| compound | space group | system | method | remark | maximum zone-center phonon frequency (no LO-TO splitting) [cm^-1] |
|---|---|---|---|---|---|
| Tl3TeCl | C2/m | - | LDA | without LO-TO splitting | 138 |
| Rb2KTlCl4 | P2/m | - | N12 | without LO-TO splitting | 157 |
| RbLiTeCl6 | P312 | - | PBEsol | without LO-TO splitting | 304 |
| TaRuCo | P6_3/mmc | -1.5% uniaxial strain along [0001] | r2SCAN | without LO-TO splitting | 285 |
| GaAl4N5 | Imm2 | - | PET-MAD-S 1.6 (machine-learned potential) | without LO-TO splitting | 798 |
| CoPdCu2In | P3m1 | on the lattice of CoPdAu2In | PBEsol | without LO-TO splitting | 187 |
| Al3BN2P2 | P-4m2 | - | MACE-MPA-0 (machine-learned potential) | without LO-TO splitting | 621 |
| TaZr2S6 | P-3m1 | on the lattice of TaZr2Se6 | rVV10 | without LO-TO splitting | 322 |